Computed values

With HSE, we obtain for rock-salt sodium hydride a calculated band-gap energy of 4.87 eV.
With HSE06@PBE, we obtain for the (11-20) ordered CdSe0.5Te0.5 surface (No. 156) (t_film = 6.8 Å) a calculated band-gap energy of 2.32 eV.
With PBEsol+D3(BJ), we obtain for the (100) Si5C surface (No. 119) (H-terminated 7.1 Å slab) (remark: doubtful: the gap is so narrow that the bands may be crossed or inverted) a calculated band-gap energy of 0.13 eV.
With GGA-PBEsol, we obtain for the (110) zinc-blende aluminum nitride surface (t_film = 9.3 Å) a calculated band-gap energy of 2.61 eV. In the lab, bulk AlN (zinc blende, F-43m) shows a band gap of 5.34 eV (indirect).
Calculations on the (100) rutile germanium dioxide surface (No. 136) (t_film = 11.1 Å) with HSE03 yield a calculated band-gap energy of 3.66 eV. In the lab, bulk GeO2 (rutile, P42/mnm) shows a band gap of 4.6 eV.
With DFT-LDA, we obtain for a 2D sheet of ordered SnSe0.5S1.5 a calculated band-gap energy of 1.10 eV.
Calculations on the (111) L12 Ni3Mn surface (t_film = 4.0 Å) with GGA-PBEsol yield a calculated band-gap energy of 0.00 eV. In experiments on bulk Ni3Mn (ordered fcc, Pm-3m), the band gap is 0 eV (metallic, no gap).
Calculations on a (111) thin film of ordered Ca0.25Sr0.75 (thickness: approx. 14 Å) with r²SCAN yield a calculated band-gap energy of 0.00 eV.
Calculations on a 2D sheet of 1T-tin diselenide (N = 4 layers) with PBE+D3 yield a calculated band-gap energy of 0.67 eV. When SnSe2 (P-3m1) is measured, the band gap is 1.0 eV (n-type).
Calculations on Zn4Se2STe (No. 6) with HSE06@PBE yield a calculated band-gap energy of 1.68 eV.
With GGA-PBE, we obtain for the (100) ZrWTe8 surface (No. 89) (t_film = 19.8 Å) a calculated band-gap energy of 0.00 eV.
Calculations on InAl2GaO6 (Cm) with PBE0@PBE yield a calculated band-gap energy of 5.11 eV.
With optB88-vdW, we obtain for the (100) MoGeSi surface (No. 107) (t_film = 4.9 Å) a calculated band-gap energy of 0.00 eV.
Calculations on the (001) bismuth selenochloride surface (No. 62) (t_film = 11.2 Å) with HSE06@PBE yield a calculated band-gap energy of 2.40 eV.
With r²SCAN, we obtain for a sheet of In3Al2GaSe4Te2 a calculated band-gap energy of 1.92 eV.
Calculations on TiGeO4 (No. 186) with HSE03 yield a calculated band-gap energy of 5.87 eV.